Crystal & Symmetry & System & Method & Remark & Result & experiment \\
\hline
ordered ScGa0.5Al0.5As2 & Amm2, orthorhombic & - & LAK & doubtful: it includes the strain energy of another functional's geometry & E_form -0.69 eV atom⁻¹ & - \\
Hf1 Mn2 O8 W1 & Cmmm, orthorhombic & - & HSEsol & not the ground state & hole conductivity effective mass (directional harmonic mean) 0.773 m_e; largest single-site spin moment (m_max) 3.517 μB & - \\
Fe5 Mn1 Ni3 Pd1 & P4mm, tetragonal & - & LDA & doubtful: it includes the strain energy of another functional's geometry & E_form 0.14 eV atom⁻¹ & - \\
Mo1 Nb6 Sn1 & Pm-3, cubic & - & r2SCAN & - & unit cell dimension a 5.252 Å & - \\
B4 La1 Ru4 & P42/n, tetragonal & substitutional Ca impurity at the La site (Ca_La), 1-in-4 replacement & vdW-DF2 & - & substitution energy E_sub 0.72 eV & - \\
Al2 Ba1 Sn2(100) & I4/mmm, tetragonal & d_slab = 9.3 Å & r2SCAN & - & WF 3.97 eV & - \\
Mg4 Pt5 Y1(110) & P4/mmm, tetragonal & d_slab = 9.4 Å & r2SCAN+SOC & - & average DOS within approximately ±0.2 eV of the Fermi level 0.225 states/eV per atom & - \\
As1 P2 Sb3 Sc6 & C2/m, monoclinic & - & r2SCAN & - & average DOS within approximately ±0.4 eV of the Fermi level 0.197 states/eV per atom; Γ-point frequency of the computational cell's topmost phonon branch 289.6 cm^-1; E_mix (ref. Sc2AsSb and Sc2PSb, both R-3m) 1.731 meV/atom & - \\
Zn3SSe2 & I-4m2 & - & PBEsol & - & E_form -0.72 eV atom⁻¹ & - \\
TiNi3 & I4/mmm & - & AM05 & doubtful: it includes the strain energy of another functional's geometry & E_form -0.46 eV atom⁻¹ & TiNi3 (P63/mmc): formation enthalpy = -140.16 kJ/mol (298 K) \\
Ca2ZnGa3Al4 & P-4m2 & - & TM & doubtful & average DOS within approximately ±0.4 eV of the Fermi level 0.240 states/eV per atom & - \\
Al1 Y1 & - & film with its surfaces parallel to the (001) planes, roughly 11 Å in thickness, outermost Al sites occupied by Si & r2SCAN & - & WF 2.87 eV & - \\